DFT results

WC gives intermetallic Cs2K2BeBi2 (space group R3m, #160) a mixing enthalpy with respect to R-3m Cs4BeBi2 and R-3m K4BeBi2 of 14.08 meV per atom.